Calculated properties

We ran r2SCAN+DMFT at 600 K with a fixed double counting, paramagnetic, with an assumed rate for phonons on L10 FePd and found that its DFT+DMFT thermopower S(600 K) is -10 μV K⁻¹.
We ran r2SCAN+DMFT at 600 K with a fixed double counting, paramagnetic, with an assumed rate for phonons on Fe3Ni13 (Im-3m) (remark: sensitive to the assumed scattering) and found that its DFT+DMFT thermopower S(600 K) is 31.3 μV K⁻¹.